1. NSSe2Y4 (space group P2/m): DFT-r2SCAN atomic volume 21 Å³ per atom
2. CaCd2Cl6 (space group R3): r²SCAN+rVV10 atomic volume 26 Å³ per atom
3. AuCl3Cs8I4 (space group R-3m): r²SCAN+rVV10 atomic volume 49 Å³ per atom
4. Cu2MnO4 (space group Fddd): r²SCAN+U atomic volume 11 Å³ per atom